YAl3N4 (Cm), Ag on Al's site, an ordered alloy, on the 2a site with 4 N neighbours at a mean 1.96 Å; r²SCAN; silver Bader net charge at a total defect charge of +4: 0.47 e; silver Bader net charge at a total defect charge of +3: 0.35 e; silver Bader net charge at a total defect charge of 0: 0.47 e; silver Bader net charge at a total defect charge of -1: 0.42 e; silver Bader net charge at a total defect charge of -2: 0.26 e